First-principles data

ZrWSn2S8 in C2/m was studied in MACE-MPA-0 (machine-learned potential), where its lowest Γ-point phonon frequency excluding acoustic modes (imaginary reported as negative) equals 22.74 1/cm.